Calculations on magnesium antimonate (MgSb2O6) (P-31m, no. 162) with PBEsol yield a lowest zone-centre optic mode frequency (negative when imaginary) of 117.0 cm⁻¹, a mean clamped-ion dielectric constant of 3.822, a directionally averaged long-wavelength refractive index of 1.955 and a ne − no of -0.192. Measurements on MgSb2O6 (bystromite, P42/mnm) find a refractive index of 1.885 (at 589 nm).

Calculations on RuRh2Ga3 (P4/mmm, no. 123) with MACE-MPA-0 (machine-learned potential) yield a lowest zone-centre optic mode frequency (negative when imaginary) of 84.84 cm⁻¹.

Calculations on TbPtP (F-43m, no. 216) with PBEsol yield a lowest zone-centre optic mode frequency (negative when imaginary) of 133.6 cm⁻¹.

Calculations on SrSnF6 (R-3m) with r2SCAN yield a lowest zone-centre optic mode frequency (negative when imaginary) of -67.91 cm⁻¹.

Calculations on In3AlP2Sb2 (Amm2, no. 38) with PBEsol yield a lowest zone-centre optic mode frequency (negative when imaginary) of 33.21 cm⁻¹.

Calculations on Co4Fe2PtNi3 (P4mm, no. 99) with MACE-MPA-0 (machine-learned potential) (remark: doubtful: it relaxed to a cell whose proportions differ from the given one's by over 8%) yield a lowest zone-centre optic mode frequency (negative when imaginary) of 73.70 cm⁻¹.

With PBEsol+D3, we obtain for InGaMgSe4 (R3m) a lowest zone-centre optic mode frequency (negative when imaginary) of 19.39 cm⁻¹.

Calculations on CuPtNi2Al2 (Amm2, no. 38) with EAM (force field) yield a lowest zone-centre optic mode frequency (negative when imaginary) of 105.0 cm⁻¹.